Computed values

Compound, Symmetry, System, Functional, Remark, Result
CsAuSe2O8, P-1, -, PBEsol, -, softest optical mode frequency at q = 0 (negative if unstable) 42.80 cm⁻¹; average ε∞ 3.285; static refractive index n(0) averaged over directions 1.813
ZrTiSe2Te2, P3m1, -, HSE06+D3(BJ), -, softest optical mode frequency at q = 0 (negative if unstable) 35.75 cm⁻¹
Au2Hg2Sc2TeS5, P1, -, PET-OMAD-S (machine-learned potential), -, softest optical mode frequency at q = 0 (negative if unstable) 24.74 cm⁻¹
LiCu3, Pm-3m, +1.2% shear deformation between [110] and [001], vdW-DF2, -, softest optical mode frequency at q = 0 (negative if unstable) 130.3 cm⁻¹
GaAl3N3As, P3m1, -, HSE12s, -, softest optical mode frequency at q = 0 (negative if unstable) 68.68 cm⁻¹
CaNi2GaSi, I4mm, -, PBEsol, -, softest optical mode frequency at q = 0 (negative if unstable) 120.4 cm⁻¹; phonon-limited in-plane resistivity ρab at 300 K 14.52 μΩ cm; phonon contribution to the c-axis resistivity at 300 K 16.24 μΩ cm; e-ph coupling constant 0.357; mean free path of electrons at 300 K 7.216 nm
V5Ir, Cmmm, -, MACE-MPA-0 (machine-learned potential), -, softest optical mode frequency at q = 0 (negative if unstable) 142.5 cm⁻¹
SnB2ZrS3O3, P1, -, PBEsol, -, softest optical mode frequency at q = 0 (negative if unstable) 55.90 cm⁻¹; average ε∞ 6.032; static refractive index n(0) averaged over directions 2.456
LiSrCuF6, P312, -, LDA, -, softest optical mode frequency at q = 0 (negative if unstable) 54.44 cm⁻¹
rhombohedral Ni3C, -, -, r2SCAN, -, softest optical mode frequency at q = 0 (negative if unstable) 135.2 cm⁻¹
Pd2B, Pnnm, -2.4% biaxial strain in the (100) plane, r2SCAN, -, softest optical mode frequency at q = 0 (negative if unstable) 86.57 cm⁻¹
ordered InP0.5As0.5, P3m1, fixed In2PSb cell, r2SCAN, -, softest optical mode frequency at q = 0 (negative if unstable) 41.73 cm⁻¹
LuMo5, P4/mmm, +0.5% axial strain in the [100] direction, r2SCAN, -, softest optical mode frequency at q = 0 (negative if unstable) 65.21 cm⁻¹
CsClF6, R-3m, -1% axial strain in the [11-20] direction, r2SCAN, -, softest optical mode frequency at q = 0 (negative if unstable) 42.30 cm⁻¹; average ε∞ 2.324; static refractive index n(0) averaged over directions 1.524
Al2CO, R-3m, "biaxial ε∥ = +2%, (11-20) plane", HSE06, -, softest optical mode frequency at q = 0 (negative if unstable) 143.9 cm⁻¹
CaIrSn, P4/nmm, -1.5% biaxial strain in the (001) plane, PET-OMat-S (machine-learned potential), -, softest optical mode frequency at q = 0 (negative if unstable) 81.46 cm⁻¹
NaLi2As, R3m, -, PBEsol, doubtful: two programs disagree under PBEsol, softest optical mode frequency at q = 0 (negative if unstable) 117.3 cm⁻¹
MgBe5S2Te4, P3m1, -, r2SCAN, -, softest optical mode frequency at q = 0 (negative if unstable) 32.48 cm⁻¹
HfSn3S6Se2, C2/m, -, PBEsol, -, "softest optical mode frequency at q = 0 (negative if unstable) 24.62 cm⁻¹; κl,avg (300 K) 1.425 W/m-K; orientation-averaged phonon thermal conductivity at 300 K for isotopically pure material 1.433 W/m-K"
NbRuPdCu, Pmmm, -, PBEsol, -, softest optical mode frequency at q = 0 (negative if unstable) 126.6 cm⁻¹; e-ph coupling constant 0.170; mean free path of electrons at 300 K 19.43 nm
SnCl3, R-3, -, HSE06+D3, -, softest optical mode frequency at q = 0 (negative if unstable) 23.32 cm⁻¹
BaCdSn2Se4, C2/m, on the lattice of PbCdSn2Se4, PBEsol, -, softest optical mode frequency at q = 0 (negative if unstable) 58.70 cm⁻¹
Y2RuSi, P4/mmm, -, PBEsol, -, softest optical mode frequency at q = 0 (negative if unstable) 107.6 cm⁻¹
SnSe2, R-3m, pressure: 6 GPa, vdW-DF3-opt1, -, softest optical mode frequency at q = 0 (negative if unstable) 110.3 cm⁻¹
SrAl2S4, I422, "+1.6% biaxial strain in (110), no Poisson relaxation", PBEsol, -, softest optical mode frequency at q = 0 (negative if unstable) 61.13 cm⁻¹; average ε∞ 4.757; static refractive index n(0) averaged over directions 2.181
BeZnS2, Pmc21, -, HSE06, -, softest optical mode frequency at q = 0 (negative if unstable) 83.19 cm⁻¹
Sr2AlNbO6, Fm-3m, -, r2SCAN, doubtful: two programs disagree under PBEsol, softest optical mode frequency at q = 0 (negative if unstable) 43.99 cm⁻¹
Ni2PbO4, Fd-3m, -, HSE12, -, softest optical mode frequency at q = 0 (negative if unstable) 109.8 cm⁻¹
FeGa2Al6, P-62m, -, PBEsol, -, softest optical mode frequency at q = 0 (negative if unstable) 93.08 cm⁻¹
Sr3AlPO3, P63/mmc, -, SevenNet-0 (machine-learned potential), -, softest optical mode frequency at q = 0 (negative if unstable) -135.1 cm⁻¹
Hf3O, R-3c, -, HSE06, -, softest optical mode frequency at q = 0 (negative if unstable) 97.46 cm⁻¹
K2InTlI6, R3, -, PET-OMat-S (machine-learned potential), -, softest optical mode frequency at q = 0 (negative if unstable) 26.68 cm⁻¹